Lu<sub>3</sub>LiO<sub>5</sub> [#5] | HSE06 hybrid DFT | net magnetization: 0.00 μB per atom
FeCuBa<sub>2</sub>S<sub>4</sub> [#2] | r2SCAN meta-GGA | net magnetization: 0.03 μB per atom